DFT results

We ran r²SCAN on AlNb<sub>3</sub>C<sub>2</sub> (P6<sub>3</sub>/mmc, No. 194) and found that its formation energy is -0.64 eV per atom. When Ir<sub>3</sub>HfH (Pm-3m, No. 221) is calculated with SCAN, the formation energy is -0.68 eV per atom. When InGeSe3 (R-3) is calculated with r²SCAN+rVV10, the formation energy is -0.52 eV per atom. When Mg<sub>2</sub>SeS (Pna2<sub>1</sub>, No. 33) is calculated with r²SCAN, the formation energy is -1.56 eV per atom. When distorted-rutile NbO<sub>2</sub> (I4<sub>1</sub>/a, No. 88) is calculated with r²SCAN+rVV10, the formation energy is -2.83 eV per atom. Measurements on it find a formation enthalpy of -795.91 kJ/mol (298 K). When ZnSi<sub>2</sub>PN<sub>5</sub> (Cmc2<sub>1</sub>, No. 36) is calculated with HSEsol, the formation energy is -0.86 eV per atom. We ran r²SCAN+rVV10 on Mn<sub>4</sub>Y<sub>3</sub>PbTe<sub>20</sub> (Pmm2, No. 25) and found that its formation energy is -0.61 eV per atom. When Cs3MoO4 (Pnma) is calculated with r²SCAN+U, the formation energy is -1.93 eV per atom. When Al<sub>4</sub>Ru<sub>2</sub>FeSi (P4/mmm, No. 123) is calculated with r²SCAN, the formation energy is -0.51 eV per atom. We ran r²SCAN on IrPTe (Pbca, No. 61) and found that its formation energy is -0.55 eV per atom. When W<sub>2</sub>HgSmO<sub>8</sub> (P-1, No. 2) is calculated with r²SCAN, the formation energy is -2.43 eV per atom. When TaCu<sub>2</sub>LiTe<sub>4</sub> (P-42m, No. 111) is calculated with HSE06, the formation energy is -0.53 eV per atom. We ran HSE06 on AlBO<sub>3</sub> (P6<sub>3</sub>22, No. 182) and found that its formation energy is -2.73 eV per atom. When Ca<sub>4</sub>BaSe<sub>5</sub> (R-3m, No. 166) is calculated with r²SCAN+rVV10, the formation energy is -2.32 eV per atom. We ran r²SCAN on LiNbCoIn (F-43m) and found that its formation energy is -0.12 eV per atom. We ran r²SCAN on BiLiSe<sub>2</sub> (Fd-3m, No. 227) and found that its formation energy is -0.82 eV per atom. When SnAlSbTe (R3m, No. 160) is calculated with r²SCAN+rVV10, the formation energy is -0.18 eV per atom. When TiNbO4 (C2/c) is calculated with r²SCAN+U, the formation energy is -3.05 eV per atom. We ran r²SCAN+rVV10 on In<sub>2</sub>BiS<sub>4</sub> (Imma, No. 74) and found that its formation energy is -0.55 eV per atom. When Al<sub>4</sub>Co<sub>2</sub>O<sub>9</sub> (C2/m, No. 12) is calculated with r²SCAN, the formation energy is -2.58 eV per atom. We ran r²SCAN on Zr<sub>2</sub>Sc (Immm, No. 71) and found that its formation energy is 0.06 eV per atom. We ran r²SCAN on Ti<sub>2</sub>Tl<sub>2</sub>Cs<sub>4</sub>O<sub>7</sub> (P2<sub>1</sub>/c, No. 14) and found that its formation energy is -2.20 eV per atom. When CaO2 (I4/mmm) is calculated with r²SCAN, the formation energy is -2.08 eV per atom. In the lab, CaO2 (I4/mmm) shows a formation enthalpy of -652.7 kJ/mol (C11, 298.15 K). We ran r²SCAN+U on W<sub>2</sub>V<sub>2</sub>BiSmO<sub>12</sub> (Pc, No. 7) and found that its formation energy is -2.49 eV per atom.